Simulation summary

monoclinic GaScAl2Mg6O12 (Pm) by PBEsol => Ga–neighbour distance averaged over the 5 closest atoms 1.893 angstrom, Sc–neighbour distance averaged over the 5 closest atoms 1.984 angstrom
monoclinic Zn2GaScIn2O8 (Pm) by PBEsol => Ga–neighbour distance averaged over the 5 closest atoms 1.933 angstrom, Sc–neighbour distance averaged over the 5 closest atoms 2.020 angstrom
triclinic GaAlSc4Y2N8 (P1) by r2SCAN => Ga–neighbour distance averaged over the 5 closest atoms 2.164 angstrom
monoclinic SnGaAlCd3O8 (Cm) by PBE => Ga–neighbour distance averaged over the 5 closest atoms 1.982 angstrom, Al–neighbour distance averaged over the 5 closest atoms 1.921 angstrom
monoclinic Ga2AlTl3Zn3O12 (Cm) by PBE => Ga–neighbour distance averaged over the 5 closest atoms 1.984 angstrom, Al–neighbour distance averaged over the 5 closest atoms 1.903 angstrom
monoclinic MoHfGaAlO8 (Cm) by r2SCAN => Ga–neighbour distance averaged over the 5 closest atoms 1.944 angstrom, Al–neighbour distance averaged over the 5 closest atoms 1.912 angstrom